compound	symmetry	case	method	remark	result
HfMoN2	P-3m1	-1% biaxial strain in the (0001) plane	PET-OMat-S (machine-learned potential)	-	volume per atom 10.9 Å³/atom
SnHfO3	R-3	-3% biaxial strain in the (0001) plane	HSE06 hybrid DFT	-	theoretical Eg^dir 3.943 eV
GaBAl2N4	P3m1	-	SevenNet-0 (machine-learned potential)	without LO-TO splitting	highest-frequency Γ mode without LO–TO splitting 1098 1/cm
trigonal gallium aluminum phosphide (GaAlP₂)	P3m1, trigonal	-	DFT-LDA	-	lowest Γ-point phonon frequency excluding acoustic modes (imaginary reported as negative) 67.10 1/cm
trigonal Al₄TeSeS₂	P3m1, trigonal	-	r²SCAN+D3(BJ)+SOC	-	hole conductivity effective mass (directional harmonic mean) 0.290 m_0
rock-salt TaC	Fm-3m	-0.8% biaxial strain in the (001) plane	PET-OMAD-S (machine-learned potential)	-	strain energy Es 3.342 meV/atom; mean in-plane stress (negative in compression) -6.200 GPa
monoclinic SnSi₂O₆	C2, monoclinic	(001)-plane biaxial strain: -0.8%	SevenNet-0+D3(BJ) (machine-learned potential)	-	volume per atom 13.9 Å³/atom
orthorhombic manganese nickel fluoride (MnNiF₄)	Cmmm, orthorhombic	-	r2SCAN meta-GGA	doubtful	hole conductivity effective mass (directional harmonic mean) 3.556 m_0
Hf3Nb2N5	R-3m	-	DFT-LDA	-	near-Fermi-level density of states (DOS, window half-width ≈ 0.2 eV) 0.327 states/eV per atom
monoclinic B₃SbP₂	Cc, monoclinic	-	revTPSS	doubtful: it includes the strain energy of another functional's geometry	ΔHf -0.06 eV/atom
monoclinic SnSi₇Ge₈	Pm, monoclinic	(100)-plane biaxial strain: +1%	PET-OMat-S (machine-learned potential)	-	strain energy Es 1.842 meV/atom; mean in-plane stress (negative in compression) 1.322 GPa
orthorhombic InAlPAs	Pmm2, orthorhombic	-	DFT (PBEsol)	-	ΔHf -0.34 eV/atom